Formula, Space group, Case, Functional, Remark, Result
TiMo3Al2C2, P3m1, -1% uniaxial strain along [0001], PBEsol, -, unit-cell edge length a 3.008 angstrom; unit-cell edge length c 13.29 angstrom; density 6.597 g/cm3; ⟨dNN⟩ 2.254 angstrom; shortest bond length from Mo to its first coordination sphere 2.098 angstrom; longest Mo–neighbour distance in the first coordination sphere 2.101 angstrom
SnZnS2, P-6m2, -, rev-vdW-DF2, -, calculated Eg^dir 1.361 eV
Au4MnWO6, P-1, -, PBE+U, -, unit-cell edge length a 4.975 angstrom; lattice constant b 8.694 angstrom; unit-cell edge length c 10.12 angstrom
ordered Cd0.5Zn0.5O, P3m1, -, MACE-MPA-0+D3(BJ) (machine-learned potential), without LO-TO splitting, highest optical phonon frequency at Γ 531 cm⁻¹
BiSbS3, Cc, -, PET-MAD-S 1.6 (machine-learned potential), -, heat of formation -0.31 eV per atom
AlW7, Cmmm, -, GFN1-xTB (tight binding), -, GH 78.31 GPa; Young's modulus (Voigt–Reuss–Hill average) 210.3 GPa; ν (Hill average) 0.343; longitudinal acoustic velocity (polycrystalline average) 4.495 km s⁻¹; transverse elastic wave velocity in the polycrystal 2.198 km s⁻¹; Debye temperature ΘD from the average sound velocity 286.9 K
ordered Hf0.25Ti0.75O2, C222, -1.2% uniaxial strain along [010], GFN1-xTB (tight binding), -, V/N 10.7 Å^3/atom
BaPbNb2O6, P4/mmm, -, PBEsol, -, V/N 13.3 Å^3/atom
ordered Al0.5Ga0.5As, P-4m2, +0.8% biaxial strain in the (001) plane, PET-OMat-S (machine-learned potential), -, energy difference ΔE with respect to the unstrained lattice 0.977 meV per atom; avg. in-plane stress (+ = tension) 0.820 GPa
Zn2GeSiN4, Pc, -, mBJ, -, average electron effective mass 0.30 m_e
CoNiAl2, Pm, -, PBEsol, -, unit-cell edge length a 4.310 angstrom; lattice constant b 2.766 angstrom; unit-cell edge length c 8.094 angstrom; density 5.925 g/cm3; ⟨dNN⟩ 2.417 angstrom; β (conventional cell) 94.72 degrees
HgSnNAs, P3m1, -, PBE, -, V/N 23.4 Å^3/atom